Formula & Space group & Case & Method & Remark & Surface energy σ [J m-2] \\
\hline
ordered Ga$_{0.4}$Al$_{0.6}$As$_{0.6}$Sb$_{0.4}$(010) & Imm2 & 8.3 Å film & HSE06 & - & 0.64 \\
Pt2AuZn7 & P3m1 & (11-20) surface, 6.4 Å film & HSE06 & doubtful: it includes the strain energy of another functional's geometry & 0.89 \\
hexagonal tantalum diboride(10-11) & - & 16.6 Å film & PBEsol & - & 1.86 \\
AuCu2SiS4 & I-42m & (100) surface, 10.7 Å film & r2SCAN & - & 0.50 \\
Pt5Al & P4/mmm & (110) surface, 9.8 Å film & PBEsol & - & 2.04 \\
alpha-UO3 & P-3m1 & (10-10) surface, 16.3 Å film & r2SCAN & - & 0.73 \\
Ta$_4$AuSiC$_2$(11-20) & P-6m2 & 4.8 Å film & PBEsol & - & 2.72 \\
Sc$_2$HfB$_6$(10-10) & P6/mmm & 18.8 Å film & HSE12 & doubtful: it includes the strain energy of another functional's geometry & 3.38 \\